[r²SCAN+rVV10] MgGeSb2 (I-42d), temp. 300 K: frequency below which phonons contribute 50% of κL = 30 cm⁻¹, frequency below which phonons contribute 90% of κL = 69 cm⁻¹